DFT results

Calculations on the (F_O + P_Si) complex in alpha-quartz silica (q = -1, S = 1/2, approximately C1 symmetry) with r²SCAN on HSE06 geometries (remark: this charge is never the stable one) yield a N↑ − N↓ summed over all F atoms of 0.04 electrons, a N↑ − N↓ summed over all O atoms of 0.29 electrons, a N↑ − N↓ summed over all P atoms of 0.40 electrons and a N↑ − N↓ summed over all Si atoms of 0.27 electrons.
With transition-state theory on r²SCAN+rVV10, we obtain for H2O adsorbed on a full inhibitor layer of ethanol (bound by EtOH + OH* → C2H5O* + H2O; 5.4 per nm²) on amorphous Al2O3 surface with an OH density of 7.2 nm⁻² (A = 1.11 nm², P = 10 Pa) (remark: this method missed its lab check on layers' densities and losses; one patch of a glass that a learned potential made; the reference surface relaxed to a lower form; the slab has a lower form) a log10(θ) at adsorption-desorption equilibrium for the intact molecule, 250 °C, reactions ignored of -4.1.
Calculations on the reaction CH3CH(CH3)NC* + O* → CH3CH(CH2)NC* + OH* on Ni(111) with RPBE//rev-vdW-DF2 (remark: not checked against measurements) yield an energy change of the surface reaction, each species adsorbed on its own of 1.01 eV.
Calculations on gaseous GaMe(iBu)⁻ (singlet, anion of: isobutyl(methyl)gallium) with ωB97X-D3(BJ) yield a Hirshfeld charge q(Ga) of -0.17 e, a charge on the methyl ligand from Hirshfeld population analysis of -0.38 e and a Hirshfeld charge on the isobutyl ligand of -0.44 e.
Calculations on an ordered monolayer of the phosphonic acid C12H27O3P (R-PO(OH)2 → RPO3* + H2, R = dodecyl) on bare Cu(100) (3.94 molecules per nm², 1 per cell) with r²SCAN+rVV10 on rev-vdW-DF2 geometries (remark: this kind of calculation missed its lab check; such changes were mostly too negative) yield a WF shift vs. uncoated substrate of -0.01 eV.
With PW6B95-D3(BJ)//ωB97X-D3(BJ), we obtain for the gas-phase reaction Mo(MeCp)(CO)2(NO) + SiH(NH2)3 → MoH(CO)2(NO) + Si(NH2)3(cyclo[C(CH3)CHCHCHCH]) (second reactant: a molecular model of a hydride on nitride; surface modeled: silicon nitride) (remark: not checked against measurements; the saddle lies below the separated products; another of the model's groups binds in the highest saddle, which may lie too low) an activation enthalpy ΔH‡ at 298 K for the singlet pathway from isolated reactants of 142.8 kJ/mol.
Calculations on (tert-butyl)phosphine adsorbed on bare Si(100), with buckled dimers (p(2×2)) (1.18 nm² cell) with transition-state theory on r²SCAN+rVV10 yield an Arrhenius Ea for molecular desorption at 250 °C of 1.67 eV, a log₁₀ of the Arrhenius prefactor for desorption of the intact molecule, in s⁻¹, at 250 °C of 17.3, a common logarithm of k_des in s⁻¹ for the molecularly adsorbed species leaving intact at 150 °C of -2.6, a common logarithm of k_des in s⁻¹ for the molecularly adsorbed species leaving intact at 250 °C of 1.2, a common logarithm of k_des in s⁻¹ for the molecularly adsorbed species leaving intact at 350 °C of 3.7 and a common logarithm of k_des in s⁻¹ for the molecularly adsorbed species leaving intact at 450 °C of 5.6.
With ωB97M-V//ωB97X-D3(BJ), we obtain for the gas-phase dissociative electron attachment e⁻ + BeF2 → BeF⁻ + F (remark: not checked against measurements) a thermodynamic energy threshold E_thr at 0 K of 6.06 eV.
Calculations on Al(C2H5)3 adsorbed on Al-terminated θ-CuAl2(001) precovered with 6.2 C2H5 per nm² (1.46 nm² cell) with r²SCAN+rVV10//rev-vdW-DF2 (remark: a rough estimate, and no saddle; the path's top lies elsewhere) yield an E_pen through the adlayer (relative to the gas phase) of 0.73 eV.
Calculations on the gas-phase reaction GaMe2(tBu) → GaHMe2 + Me2C=CH2 with transition-state theory on ωB97M-V//PBE0-D3(BJ) (remark: not checked against measurements) yield a log10 of the HPL rate constant k∞ in s⁻¹ at 200 °C of -5.0, a log10 of the HPL rate constant k∞ in s⁻¹ at 300 °C of -2.0 and a log10 of the HPL rate constant k∞ in s⁻¹ at 400 °C of 0.2.
Calculations on the oxidation of the Si–Si bond in the silicon cluster model SiF3-SiH3 by HO2⁻ in aqueous solution (3 more waters included explicitly, 1 mol dm⁻³ etchant, oxidation proceeds stepwise) with ωB97M-V/SMD//B3LYP-D4 (remark: this method missed its lab check) yield a Gibbs energy of activation at 25 °C taken as the largest increase from the reactants or any preceding minimum of 66.2 kJ/mol and a log10 of the per-bond transition state theory rate in s⁻¹ at 25 °C in 1 M etchant of 1.2.
With B2GP-PLYP-D3(BJ)//ωB97X-D3(BJ), we obtain for the gas-phase dissociative electron attachment e⁻ + SbClBr → SbCl⁻ + Br (remark: not checked against measurements) a thermodynamic energy threshold E_thr at 0 K of 1.21 eV.